With DFT (r2SCAN), we obtain for a neutral interstitial Ar atom (Ar_i) in La-Rh-Ga compound LaRhGa6 [P4/mmm, #123] (supercell size: 32 atoms, reference: pure elements) an E_form of 6.01 eV. Calculations on Nb5CoRu5Pt [Imm2] with DFT (r2SCAN) yield a DOS near EF (about ±0.4 eV) of 0.857 states/eV per atom. Calculations on Cu at the Co position (Cu_Co) in Ta-Co compound TaCo3 [P6_3/mmc, #194] (site fraction 1/18) with DFT (r2SCAN) yield a substitution energy of 0.25 eV. Calculations on Nb at the Ni position (Nb_Ni) in barium nickel trioxide (BaNiO3) [P6_3mc, #186] (site fraction 1/6) with PBEsol+U yield a total spin magnetic moment of the cell of 1 Bohr magnetons and a highest spin magnetic moment among all atomic sites of 1.270 Bohr magnetons. With MACE-MPA-0+D3(BJ) (machine-learned potential), we obtain for In at the Si position (In_Si) in thortveitite (scandium pyrosilicate) [C2/m, #12] (site fraction 1/8) a substitution energy of 5.72 eV. With HISS, we obtain for Ta at the Hf position (Ta_Hf) in hafnium titanium nickel germanide (HfTiNi2Ge4) [P4mm, #99] (site fraction 1/4) a DOS near EF (about ±0.4 eV) of 0.451 states/eV per atom. With SevenNet-l3i5 (machine-learned potential), we obtain for the FeAsTe (010) surface [P2_1/c, #14] (film 12.1 angstroms in thickness) a surface energy σ of 0.75 J m⁻². Calculations on a neutral Se vacancy (V_Se) (site 5 of 6) in Ga5In3Se6S2 [Pm, #6] (32 atoms per supercell) with DD-RSH-CAM yield a theoretical largest spacing between adjacent energy levels near the Fermi level of 1.379 eV and a theoretical energy of the lowest unoccupied state relative to the highest occupied state of 1.379 eV. With vdW-DF-C09, we obtain for titanium vanadium nitride (Ti4VN4) [I4/m, #87] (remark: doubtful: it includes the strain energy of another functional's geometry) a heat of formation of -2.01 eV atom⁻¹. With hybrid DFT (HSE06), we obtain for SnHgLa4AgMg [Pmmm, #47] a bulk modulus B0 of 46 GPa. Calculations on the (11-20) facet of Fe-Co-Ni compound Fe2Co3Ni2 [R3m, #160] (film 6.2 angstroms in thickness) with optPBE-vdW yield a vacuum work function of 4.53 eV. With r2SCAN+SOC, we obtain for the (100) facet of barium erbium nickel oxide (BaEr2NiO5) [Immm, #71] (film 3.7 angstroms in thickness) an IP of 3.92 eV.